Computed values

DFT-LDA run on VYOSe2 (C2/m, monoclinic) finished: mean density of states in a window of roughly ±0.2 eV centred on E_F = 0.820 states/eV per atom, spin polarization around the Fermi energy = 96.94 %, largest local magnetic moment (spin contribution) = 1.833 μB
DFT-LDA run on In3AgLa2 (P3m1, trigonal), external pressure of 1.5 GPa finished: mean density of states in a window of roughly ±0.2 eV centred on E_F = 0.286 states/eV per atom
GGA-PBEsol run on Ni3Cu2La (P6/mmm, hexagonal) finished: mean density of states in a window of roughly ±0.2 eV centred on E_F = 0.584 states/eV per atom
BLYP run on AgPdRb2F6 (Fm-3m, cubic) (remark: doubtful: a missing or small moment may come from starting with too little spin, or none) finished: mean density of states in a window of roughly ±0.2 eV centred on E_F = 0.386 states/eV per atom
GGA-PBEsol run on Bi2SrS6 (P-31m, trigonal) finished: mean density of states in a window of roughly ±0.2 eV centred on E_F = 0.449 states/eV per atom
MS1 run on BiAu2In (Pm, monoclinic) finished: mean density of states in a window of roughly ±0.2 eV centred on E_F = 0.379 states/eV per atom, average v_F = 9.770 10⁵ m/s
r²SCAN+SOC run on RhV8 (I4/mmm, tetragonal), +1.2% strain applied along the [001] axis finished: mean density of states in a window of roughly ±0.2 eV centred on E_F = 1.097 states/eV per atom
MGGAC run on TlBaLiSb2 (I-4m2, tetragonal), at the lattice parameters of LiBaInSb2 finished: mean density of states in a window of roughly ±0.2 eV centred on E_F = 0.051 states/eV per atom
LDA (VWN) run on FeP (I4_1md, tetragonal) finished: mean density of states in a window of roughly ±0.2 eV centred on E_F = 0.688 states/eV per atom, average v_F = 2.677 10⁵ m/s, spin polarization around the Fermi energy = -3.64 %, largest local magnetic moment (spin contribution) = 0.985 μB [experiment: FeP (MnP type, Pnma): ordered moment 0.41 μB (for Fe, double helix)]
BEEF-vdW run on GaNiPd (P4/nmm, tetragonal) finished: mean density of states in a window of roughly ±0.2 eV centred on E_F = 0.555 states/eV per atom
vdW-DF-C09 run on 1T-PdSe2 (P-3m1, trigonal), external pressure of 4 GPa finished: mean density of states in a window of roughly ±0.2 eV centred on E_F = 0.425 states/eV per atom, average v_F = 5.991 10⁵ m/s
WC run on In3NiLa4 (Pmm2, orthorhombic) finished: mean density of states in a window of roughly ±0.2 eV centred on E_F = 1.049 states/eV per atom
optB88-vdW run on Mg3Pt2Rh (P4/mmm, tetragonal) finished: mean density of states in a window of roughly ±0.2 eV centred on E_F = 0.284 states/eV per atom
MS-B86bl run on GaIn2P2Sb (P3m1, trigonal) finished: mean density of states in a window of roughly ±0.2 eV centred on E_F = 0.083 states/eV per atom
BEEF-vdW run on LaPdZnGe2 (I-4m2), +1% biaxial strain in the (110) plane finished: mean density of states in a window of roughly ±0.2 eV centred on E_F = 0.278 states/eV per atom, energy relative to the unstrained structure = 1.695 meV/atom, mean biaxial stress (tension positive) = 1.392 GPa
rVV10 run on HfSnS2Se2 (Cm), -1.5% uniaxial strain along [001] finished: mean density of states in a window of roughly ±0.2 eV centred on E_F = 0.237 states/eV per atom, energy relative to the unstrained structure = 1.136 meV/atom, σ_uniaxial (tensile > 0) = -1.002 GPa